α-cristobalite SiO₂(101) with single silanols (one OH per surface Si) at 4.9 per nm², reaction La-O-H* + Hf(NMe2)4 → La-O-Hf(NMe2)3* + HNMe2 (next cycle's ligand exchange; following O-H* + LaCp3 → O-La(C5H5)2* + CpH and then O-La(C5H5)2* + H2O → O-La(C5H5)(OH)* + CpH and then O-La(C5H5)(OH)* + H2O → O-La(OH)2* + CpH; the grafted La is bonded to two O and two OH of the surface), lateral cell area of 1.63 nm² / transition-state theory on rev-vdW-DF2//r2SCAN+rVV10 (remark: r2SCAN+rVV10 missed its lab check on barriers; a barrierless path may exist; a lower path may exist; other bonds change too) / log10[k(100 °C)/s⁻¹], starting from the adsorbed state 3.7 / log10[k(200 °C)/s⁻¹], starting from the adsorbed state 5.6 / log10[k(300 °C)/s⁻¹], starting from the adsorbed state 6.8 / log10[k(400 °C)/s⁻¹], starting from the adsorbed state 7.7
hydroxylated α-Al₂O₃(0001) with 15.3 bridging OH/nm², reaction O-H* + O-Si(OEt)3* → (O)2Si(OEt)2* + EtOH (later ligand exchange; following O-H* + Si(OEt)4 → O-Si(OEt)3* + EtOH; the grafted Si is bonded to one O of the surface), lateral cell area of 1.37 nm² / transition-state theory on r2SCAN+rVV10 (remark: this method missed its lab check on barriers) / log k (base 10, s⁻¹), 100 °C -2.5 / log k (base 10, s⁻¹), 200 °C 0.6 / log k (base 10, s⁻¹), 300 °C 2.6 / log k (base 10, s⁻¹), 400 °C 4.0
otherwise H-covered Si(001) with a (2×1) reconstruction, reaction Si3H8(g) → Si2H5* + SiH3* (dissociative adsorption) at neighbouring atoms of two dimers in one row (bare Si and bare Si), lateral cell area of 2.36 nm² / transition-state theory on r2SCAN+rVV10 (remark: this method missed its lab check on barriers) / log10[k(800 °C)/s⁻¹], starting from the adsorbed state 10.7 / log10[k(1000 °C)/s⁻¹], starting from the adsorbed state 10.9
otherwise H-covered Si(001) with a (2×1) reconstruction, reaction Si2H6(g) → SiH3* + SiH3* (dissociative adsorption; SiH3 goes to the Si atom and SiH3 to the C atom) at the two atoms of one dimer (bare Si and bare C), lateral cell area of 2.36 nm² / transition-state theory on ωB97M-V//r2SCAN+rVV10 with a CCSD(T) cluster correction (remark: r2SCAN+rVV10 missed its lab check on barriers) / log10[k(800 °C)/s⁻¹], starting from the adsorbed state 8.8 / log10[k(1000 °C)/s⁻¹], starting from the adsorbed state 9.2
otherwise H-covered Si(001)-2×1, reaction F* + H* → HF(g) (recombinative desorption) at the two atoms of one dimer (Si-F and Ge-H), 2.36 nm² cell / transition-state theory on HSE06-D3(BJ)//r2SCAN+rVV10 with a ωB97M-V cluster correction (remark: r2SCAN+rVV10 missed its lab check on barriers; the products lie above the transition state) / log10 of the first-order rate constant for barrier crossing in 1/s at 400 °C -6.4 / log10 of the first-order rate constant for barrier crossing in 1/s at 600 °C -1.9 / log10 of the first-order rate constant for barrier crossing in 1/s at 800 °C 1.0 / log10 of the first-order rate constant for barrier crossing in 1/s at 1000 °C 2.9
Rh(111) with 1.0×10¹⁴ cm⁻² F adsorbed on the terrace, etch step *Rh + *F → RhF(g) (the Rh is an adatom, and takes F from the terrace), A = 0.99 nm² per surface cell / transition-state theory on rev-vdW-DF2//r2SCAN+rVV10 (remark: not checked against measurements; its electronic state is in doubt; r2SCAN+rVV10's magnetism here may be an artefact; the products lie above the transition state; the saddle may be that of another motion) / base-10 logarithm of the rate constant over the barrier, in s⁻¹, at 25 °C 11.0 / base-10 logarithm of the rate constant over the barrier, in s⁻¹, at 250 °C 11.8 / base-10 logarithm of the rate constant over the barrier, in s⁻¹, at 600 °C 12.2
bare germanium (001) wafer surface, 2×1 reconstructed, reaction AsH2C(CH3)3(g) → AsHC(CH3)3* + H* (dissociative adsorption) at the two atoms of one dimer (bare Ge and bare Ge), lateral cell area of 2.56 nm² / transition-state theory on r2SCAN+rVV10 (remark: this method missed its lab check on barriers) / log10[k(300 °C)/s⁻¹], starting from the adsorbed state 7.1 / log10[k(400 °C)/s⁻¹], starting from the adsorbed state 8.0 / log10[k(500 °C)/s⁻¹], starting from the adsorbed state 8.6
bare Si(001)-2×1 surface with one As atom occupying the closest equivalent top-layer position that has no bond to the site, reaction SiH3CH3(g) → SiH2CH3* + H* (dissociative adsorption) at the two atoms of one dimer (bare Si and bare Si), lateral cell area of 2.36 nm² / transition-state theory on r2SCAN+rVV10 (remark: this method missed its lab check on barriers) / log10[k(800 °C)/s⁻¹], starting from the adsorbed state 11.0 / log10[k(1000 °C)/s⁻¹], starting from the adsorbed state 11.1